{"formula": "HfSe₃TeZr", "sg": "C2/m", "case": "freestanding sheet, thickness of 3 layers", "xc": "HISS", "calculated lowest direct bandgap [eV]": 0.763}
{"formula": "BiSbSSeTe", "sg": "Pm", "xc": "DFT (LDA)", "remark": "doubtful: it includes the strain energy of another functional's geometry", "mixing energy relative to Sb₂SSeTe and Bi₂SSeTe in the P21/m structure [meV atom⁻¹]": -8.266}
{"formula": "FeTi₄", "sg": "I4/m", "xc": "MACE-MPA-0 (machine-learned potential)", "bulk modulus B [GPa]": 132}
{"formula": "As₂Ca₃P", "sg": "P6̄2m", "case": "neutral missing Ca atom (site 2 of 2), cell size N_atoms = 36", "xc": "DFT-PBEsol", "density of electronic states g(E) within roughly 0.4 eV on either side of the Fermi level [states/eV per atom]": 0.270}
{"formula": "AgAl₇", "sg": "R3̄m", "case": "(112̄0) slab, 5.7 Å slab", "xc": "SOGGA", "calculated band gap Eg [eV]": 0.00}
{"formula": "C₄Cr₂MoW", "sg": "Pmm2", "case": "Ni substituting for Cr (site 2 of 2), on 1 of 8 sublattice sites", "xc": "DFT-HSE06", "remark": "doubtful: it includes the strain energy of another functional's geometry", "ΔE_sub [eV]": 1.78}
{"formula": "Ge₂Sc₂Se₅", "sg": "Cm", "case": "neutral missing Se atom (site 1 of 5), cell size N_atoms = 36", "xc": "r²SCANh", "remark": "doubtful", "calculated widest gap in the density of states around EF [eV]": 0.740, "calculated energy separation between the highest filled and lowest empty states [eV]": 0.740}
{"formula": "Co₄Pt₅Zn", "sg": "P4/mmm", "xc": "MACE-MPA-0 (machine-learned potential)", "isotropic shear modulus μ (Hill approximation) [GPa]": 97.89, "VRH Young's modulus [GPa]": 256.9, "C11 [GPa]": 400.8, "C12 [GPa]": 109.2, "C13 [GPa]": 185.7, "C33 [GPa]": 295.2}
{"formula": "AgGeYb", "sg": "P6̄2m", "xc": "DFT-PBEsol", "C33 [GPa]": 113.7, "C44 [GPa]": 56.48, "ν_VRH": 0.292, "vL (polycrystal) [km/s]": 3.662, "isotropic aggregate VS [km/s]": 1.984, "Debye temperature ΘD from the average sound velocity [K]": 243.2, "expt.": "C33 39.7 GPa (hexagonal, single crystal, 4.2 K, zero field, ultrasonic phase comparison), C44 34.4 GPa (single crystal, 4.2 K, zero magnetic field, ultrasonic phase comparison)"}
{"formula": "Sc5Pt4Zn", "sg": "P4/mmm", "case": "(101) surface, 13.0 Å film", "xc": "DFT-PBEsol", "surface formation energy [J/m2]": 1.94}
{"formula": "Al₂MoO₉Sr₃", "sg": "P3̄m1", "xc": "SOGGA", "one-third of the trace of the high-frequency dielectric tensor": 5.133, "n∞ (orientational average)": 2.266}
{"formula": "In5P3Sb2", "sg": "C2", "xc": "DFT-r2SCAN", "calculated widest gap in the density of states around EF [eV]": 0.488, "calculated energy separation between the highest filled and lowest empty states [eV]": 0.488}